ordered W₀.₅Mo₀.₅Si₂ (P4/mmm, No. 123); PET-OMat-S (machine-learned potential); atomic volume: 13.6 Å³ per atom